Computed values

gas-phase dissociative ionization e⁻ + Zr(NH2)2(NMe2) → Zr(NH2)2⁺ + NMe2 + 2 e⁻; ωB97M-V//ωB97X-D3(BJ) (remark: not checked against measurements); 0 K thermochemical limit for the reaction 9.93 eV
InGaZnO4 in the amorphous phase, O atom (bonded to 2 In and 1 Ga; 3.42 Å from the defect) at an O vacancy holding two H (charge 0; as two H on metals; the missing O was bonded to 1 In and 2 Ga; nearest metals Ga at 2.0 Å, Ga at 2.0 Å, In at 2.4 Å, Zn at 2.9 Å and Zn at 3.0 Å); r²SCAN (remark: not checked against measurements; a learned potential made the glass; with the core hole its sign may differ); O 1s BE shift (initial state only) vs. mean O BE of the defect-free film -0.38 eV; initial-state contribution to the O 1s binding energy shift, referenced to the same atom with no defect present 0.20 eV
first transition state in the aqueous cleavage of the B-O bond of [B(OH)2(OOH)-OH]⁻ by H2O2 (keeping its O-O bond), 3 further explicit waters, etchant at 1 mol/L, dissociative path; at this point: B-O breaks and H transfer; ωB97M-V/SMD//B3LYP-D4; B-O Wiberg bond order (bond to the leaving group) 0.26; net atomic charge of the boron centre from intrinsic atomic orbitals 0.92 e; leaving-oxygen IAO charge -0.73 e
bare Ru(0001) slab, reaction Al(iBu)3 → C12H26Al* + H* (by C-H scission; Al(iBu)3 = triisobutylaluminium), 1.57 nm² periodic slab model; optB88-vdW//r²SCAN+rVV10 (remark: not checked against measurements); ΔEr for forming the adsorbed products from the non-interacting reactants, with the surface annealed -2.81 eV
two-atom system of uncharged Na and Ta in free space, ΔE = E_pair − ΣE_atom, lowest electronic state identified; scalar-relativistic PBE0 (remark: not checked against measurements; lacks spin-orbit coupling, which matters here); interatomic potential at 2.6 Å -0.477 eV
gas-phase dissociative ionization e⁻ + SiHEt3 → SiHEt2 + C2H5⁺ + 2 e⁻; r²SCAN-D4//ωB97X-D3(BJ) (remark: not checked against measurements); 0 K thermochemical limit for the reaction 11.64 eV
the gas-phase ion-pair formation e⁻ + W(OMe)3 → W(OMe)2⁺ + OCH3⁻ + e⁻; B2GP-PLYP-D3(BJ)//ωB97X-D3(BJ) (remark: not checked against measurements); 0 K thermochemical limit for the reaction 8.70 eV
amorphous In-Ga-Zn-O (In:Ga:Zn = 2:2:1), O atom (bonded to 2 In, 1 Ga and 1 Zn; 3.28 Å from the defect) at interstitial H (charge -1; as a hydroxyl; nearest metals Ga at 2.3 Å, In at 2.5 Å, In at 2.7 Å, In at 2.9 Å and Zn at 3.2 Å); LAK on r²SCAN geometries (remark: such values missed their lab check; a learned potential made the glass; metals trap two of the electrons, and in HSE06 such forms are almost never as stable as charge +1); ¹⁷O C_Q 3.34 MHz
transition state of the gas-phase ligand exchange Pt(MeCp)(CH3)3 + SiH2Cl2 → PtH(MeCp)(CH3)2 + SiHCl2CH3, singlet pathway; ωB97X-D3(BJ); breaking platinum–carbon bond distance 2.12 Å; MBO(Pt–C) for the breaking bond 0.81; breaking silicon–hydrogen bond distance 1.65 Å; MBO(Si–H) for the breaking bond 0.52; interatomic distance R(Pt-H) of the incipient bond 1.68 Å; Mayer bond order of the developing platinum–hydrogen bond 0.39
pre-reactive complex for the protonolysis reaction RuF5 + N2H4 → Ru(NH2NH)F4 + HF in the gas phase, quartet PES; ωB97M-V//ωB97X-D3(BJ) (remark: not checked against measurements; spin-contaminated); enthalpy at 298 K with respect to the infinitely separated reactants -177.1 kJ/mol
ZB InP, C at an interstitial site; DD-RSH-CAM (remark: a lower state may be missing; this method missed its lab check); maximum stable charge state 2 e; lowest stable charge state 0.00 e
fcc Ir(111)/bcc Ta(110)/fcc Ir(111) trilayer with a spacer 2 atomic planes thick, stack listed bottom to top, 6:5:6 surface unit cells, maximum strain 0.9%, twist between close-packed rows of successive crystals 19° then 19°, leads twinned; r²SCAN (remark: an idealized interface); d_interlayer (bottom Ir/Ta) 2.30 Å; shortest distance from atoms of the lower Ir slab to atoms of the Ta layer 2.51 Å
*CH2C(O)CHO + *O → *CH2C(O)CO + *OH on Cu(111); RPBE//rev-vdW-DF2; E_act vs. separately adsorbed reactants 1.28 eV
the gas-phase ion-pair formation e⁻ + RhCl(NH2) → RhCl⁺ + NH2⁻ + e⁻; PBE0-D3(BJ)//ωB97X-D3(BJ) (remark: not checked against measurements; a ground state's spin is unsure); 0 K thermochemical limit for the reaction 10.80 eV
CHOH* dissociation to COH* + H* at the (111) surface of rhodium; RPBE//rev-vdW-DF2; activation barrier relative to the adsorbed reactant 0.07 eV
amorphous In-Ga-Zn-O (In:Ga:Zn = 1:2:1), O atom (bonded to 1 In, 2 Ga and 1 Zn at 1.83 to 2.30 Å), melt-quench model no. 1, without defects; r²SCAN (remark: such values missed their lab check; a learned potential made the glass); ¹⁷O C_Q 2.28 MHz; η (EFG) 0.34
unmodified silver (111), ordered monolayer of the phosphonic acid C4H11O3P (R-PO(OH)2 → RPO3H* + ½ H2, R = butyl), molecules packed at 3.47 per nm², 1 to a cell; r²SCAN+rVV10 on rev-vdW-DF2 geometries (remark: not checked against measurements); grafting energy per molecule from the vapour onto the ungrafted surface (favourable when negative) -1.62 eV; bare-substrate work function 4.57 eV
β-Si3N4(0001) with 6.0 NH2 and 6.0 NH per nm², reaction N-Ti(NMe2)3* + NH3 → N-Ti(NH2)(NMe2)2* + HNMe2 (co-reactant's ligand exchange; following N-H* + Ti(NMe2)4 → N-Ti(NMe2)3* + HNMe2; the grafted Ti is bonded to one NH of the surface), 1.50 nm² cell; r²SCAN+rVV10; d(Ti-N) of the new bond, product 1.91 Å
Al3Pd2 [P-3m1], missing Al atom, Wyckoff multiplicity 2, site symmetry 3m.; RPBE + dilute-defect thermodynamics with r²SCAN vibrations (remark: the same calculation in r2SCAN missed its lab check on diffusion in compounds); log₁₀ of the thermal-equilibrium defect concentration per lattice site at 400 °C at exact stoichiometry -15.1; log10 ceq (per lattice site) at 400 °C, Al-rich by 0.2 at.% -15.5; log10 ceq (per lattice site) at 400 °C, Pd-rich by 0.2 at.% -14.6
wurtzite OZn, vacancy-Si pair (v_Zn–Si_Zn), charge +1, spin 1/2, about C1 symmetry, nucleus: O with 4 Zn at 1.96 to 1.99 Å, 3.01 Å from the atom with the most spin; HSE06; ¹⁷O HFC principal value Aii (lowest in magnitude) 1.32 MHz; intermediate-magnitude principal value of the ¹⁷O hyperfine tensor 1.38 MHz; principal component of A(¹⁷O) with the largest absolute value -16.1 MHz; core-polarization contribution to the ¹⁷O isotropic hyperfine coupling constant 4.84 MHz
a 4-atom Co cluster on bare WC(0001), ending in W, lowest form found, unreacted with the surface; r²SCAN+rVV10 (remark: this method missed its lab check); average adatom–adatom binding energy per atom of the cluster, isolated-adatom reference (positive = attractive) 0.08 eV; E_(N−1) + E1 − EN (adsorbed clusters and isolated adatom) 0.13 eV; average energy per atom needed to remove all atoms of the cluster from the surface to vacuum as free atoms 4.52 eV; energy cost of dividing into two surface-bound clusters with 2 and 2 atoms 0.61 eV
amorphous InZnO_x (In/Zn = 2/1), O atom (bonded to 3 In; 3.13 Å from the defect) at an O vacancy holding one H (charge -1; as H on metal; the missing O was bonded to 3 In; nearest metals In at 1.5 Å, In at 2.1 Å, In at 2.4 Å, Zn at 2.4 Å and In at 3.6 Å); HSE06 on r²SCAN geometries (remark: such values missed their lab check; a learned potential made the glass; it may ionize in a larger cell; metals trap two of the electrons, and in HSE06 such forms are almost never as stable as charge +1; includes a lasting rearrangement of the glass); ¹⁷O C_Q -5.17 MHz
monoclinic HfO2, interstitial O, total magnetization (μB): 1 for q = -1, 0 for q = -2; r²SCAN (remark: one charge is never the lowest (negative U); the host also self-traps holes; such energies were too low in their lab check); vertical photoionisation energy for hole release from charge state -1 3.13 eV
bare Mo(110) slab, reaction SiMe2(NMe2)2 → C6H17N2Si* + H* (by C-H scission; SiMe2(NMe2)2 = bis(dimethylamino)dimethylsilane), lateral cell area 1.12 nm², under 10 Pa of gas; transition-state theory on r²SCAN+rVV10 (remark: this method missed its lab check on sticking probabilities; with estimated vibrations); log10(k_rev/s⁻¹) at 250 °C 0.6; lg of the reactive collision probability at the surface at 250 °C 0.0